Simulation summary

Formula  Space group  System  Theory  Remark  Result
Ag2Cu3  R-3m  -  SevenNet-l3i5 (machine-learned potential)  -  cell volume per atom 14.4 Å3/atom
HfSe2SnTe2  C2  -0.75% uniaxial strain along [100]  GGA-PBE  -  effective mass of electrons 0.59 mₑ
Al4CuRu  P4/nmm  +2% biaxial strain in the (001) plane  PET-OMat-S (machine-learned potential)  -  lowest ω_opt(Γ) (< 0 if imaginary) -45.48 1/cm
ZrSnS4  -  sheet  optB88-vdW  -  conduction band minimum below the vacuum level 6.41 eV
CGe3Si6Sn2  Cm  -2.25% biaxial strain in the (001) plane, other dimensions held  r²SCAN  -  average nearest-neighbour interatomic distance 2.254 Å; min. Ge–1NN distance 2.039 Å; longest Ge bond length in the first coordination shell 2.384 Å
Ag2GeWSe6  R3  -  GGA-PBE  doubtful: it includes the strain energy of another functional's geometry  ΔE_f -0.10 eV atom⁻¹
AlPt3SnZn3  Amm2  -  LDA  doubtful: it includes the strain energy of another functional's geometry  ΔE_f -0.37 eV atom⁻¹
Co3Ge2SiTi3  P-6  -0.75% biaxial strain in the (10-10) plane  MACE-MPA-0 (machine-learned potential)  -  strain energy per atom 1.245 meV/atom; avg. in-plane stress (+ = tension) -1.987 GPa